First-principles data

HSE06 on r2SCAN geometries predicts that an O atom (bonded to 3 Ga; 2.56 Å from the defect) at an O vacancy holding one H (charge -1; as H on metal; the missing O was bonded to 4 Ga; nearest metals Ga at 1.4 Å, Ga at 1.8 Å, Ga at 2.3 Å, Ga at 2.5 Å and Ga at 3.3 Å) in amorphous indium gallium oxide with an atomic In:Ga ratio of 1:5 (remark: such values missed their lab check; a learned potential made the glass; it may ionize in a larger cell; metals trap two of the electrons, and in HSE06 such forms are almost never as stable as charge +1; the sign means little, as η is near 1) has a quadrupole coupling C_Q of ¹⁷O of -4.86 MHz.
r2SCAN on HSE06 geometries gives the Ga_Al–O_N center in wurtzite aluminium nitride in #186 (charge 0, spin 1/2, about Cs symmetry, nucleus: Ga with 3 N at 1.96 to 1.97 Å, part of the defect and with the most spin) (remark: this charge is never the stable one) a quadrupole coupling eQVzz/h of ⁶⁹Ga of 16.1 MHz and a net spin on the atom (in its Voronoi cell) of 0.394 electrons.